Calculated properties

HSE06 hybrid DFT run on Rb3Ho3HfS8 (R-3m, No. 166) (remark: 4f levels left out) finished: theoretical minimum direct energy gap = 2.85 eV, theoretical band gap with SOC = 2.78 eV, theoretical min. direct gap (incl. SOC) = 2.78 eV
HSE06 hybrid DFT run on Rb2VTe3 (P-1, No. 2) finished: theoretical minimum direct energy gap = 1.56 eV, theoretical band gap with SOC = 1.52 eV